At the GGA-PBEsol level, tetragonal Ti$_3$Ga intermetallic in No. 123 (remark: doubtful: it relaxed to a cell whose proportions differ from the given one's by over 8%) shows an average DOS within approximately ±0.2 eV of the Fermi level of 1.519 states/eV per atom and a Fermi-surface average of v$_F$ of 2.222 10⁵ m/s.

According to rVV10, trigonal ordered InTe$_{0.25}$Se$_{0.25}$S$_{0.5}$ in No. 156 has a lowest ω$_{opt}$(Γ) (< 0 if imaginary) of 19.84 1/cm.

At the LDA level, orthorhombic magnesium gallium indium oxide (MgGaInO$_4$) in No. 74 (remark: doubtful: it includes the strain energy of another functional's geometry) shows a heat of formation of -2.3 eV/atom.

At the r²SCAN level, monoclinic In$_2$Al$_4$Sb$_3$As$_3$ in No. 8 shows a mean Sb-site bond distance (CN = 4) of 2.711 Å.

According to HSE, hexagonal Nb$_4$TaC$_2$N$_3$ in No. 187 has a calculated band gap of 0.0 eV.

At the HSE level, hexagonal ordered Hg$_{0.5}$Zn$_{0.5}$Se in No. 186 (on the lattice of HgZnS2) shows a calculated band gap of 0.8 eV.

At the r²SCAN level, CaAl2Si2-type BaCd2As2 in P-3m1 shows a Voigt–Reuss–Hill shear modulus of 29.80 GPa, an aggregate Young's modulus Y (VRH) of 74.65 GPa, a C11 of 96.84 GPa, a C12 of 29.09 GPa and a C13 of 28.49 GPa.

At the GGA-PBEsol level, monoclinic yttrium scandium indium nitride (YSc$_2$InN$_4$) in No. 10 (+1% uniaxial strain along [001]) shows a harmonic mean of the directional hole effective masses of 0.398 m_0, an E(ε) − E(0) of 1.228 meV atom⁻¹ and a uniaxial stress (tension positive) of 3.128 GPa.